Simulation summary

Crystal	Symmetry	System	Theory	Result
TaMo3S8	#187	uniaxially strained by +3% along [0001]	r2SCAN+D3(BJ)	volume per atom 18.8 Å³/atom
MgMn4O8	#166	spin polarisation off	DFT-PBEsol	energy difference ΔE with respect to the ferromagnetically initialised state 761.9 meV per Mn atom